Al₂NiO₄ (I4₁/amd), sodium at the nickel position, 1 out of 4
functional: DFT (r2SCAN)
remark: doubtful: it includes the strain energy of another functional's geometry
substitution energy: -1.70 eV

MgLa2GeO6 (R-3), Cd substituting for Mg, 1 in 4
functional: DFT (r2SCAN)
remark: doubtful: two programs disagree under PBEsol
substitution energy: 4.56 eV

NiAs-type AlAs (P6₃/mmc), boron at the aluminum position, 1 out of 18
functional: BEEF-vdW
remark: doubtful: it includes the strain energy of another functional's geometry
substitution energy: 2.35 eV

TlAuS₂ (P4/mbm), gallium at the thallium position, 1 out of 8
functional: PET-OMat-S (machine-learned potential)
substitution energy: 0.70 eV

L12 GaFe₃ (Pm3̄m), chromium at the gallium position, 1 out of 8
functional: DFT (r2SCAN)
remark: doubtful
substitution energy: 1.38 eV

K2BaThS4 (P2/m), Nb substituting for Th, 1 in 4
functional: DFT (r2SCAN)
substitution energy: 4.55 eV

AlB₂ (P6/mmm), manganese at the aluminum position, 1 out of 24
functional: MACE-MPA-0 (machine-learned potential)
substitution energy: -0.57 eV

ZnBa₂O₃ (C2/c), hydrogen at the oxygen position (site 1 of 4), 1 out of 12
functional: r²SCAN+rVV10
substitution energy: 5.20 eV

Al₃Ga₄As₄Sb₃ (P1), germanium at the arsenic position (site 3 of 4), 1 out of 8
functional: PBEsol+D3
remark: doubtful: it includes the strain energy of another functional's geometry
substitution energy: 1.03 eV

Sc5MoN6 (C2/m), F substituting for N (site 2 of 2), 1 in 18
functional: DFT (PBEsol)
substitution energy: -1.49 eV

SnGa₄Sb₂Se (I4̄2m), tellurium at the antimony position, 1 out of 8
functional: hybrid DFT (HSE06)
remark: doubtful: it includes the strain energy of another functional's geometry
substitution energy: 0.39 eV

IrY₄Mg₃ (P4/mmm), scandium at the yttrium position (14-fold site), 1 out of 16
functional: hybrid DFT (HSE06)
substitution energy: 0.16 eV

Ti₃Ba₄O₁₀ (Fmm2), phosphorus at the oxygen position (site 2 of 4), 1 out of 20
functional: hybrid DFT (HSE06)
remark: doubtful: it includes the strain energy of another functional's geometry
substitution energy: 5.15 eV

Ni₂ZrSi₂ (I4/mmm), palladium at the nickel position, 1 out of 10
functional: hybrid DFT (HSE06)
substitution energy: 0.05 eV

AgPd₅Si (P4/mmm), lead at the silver position, 1 out of 4
functional: r²SCAN+SOC
remark: doubtful: it includes the strain energy of another functional's geometry
substitution energy: -0.96 eV

Hf₂Ge (I4/mcm), lithium at the germanium position, 1 out of 8
functional: DFT (r2SCAN)
substitution energy: 3.06 eV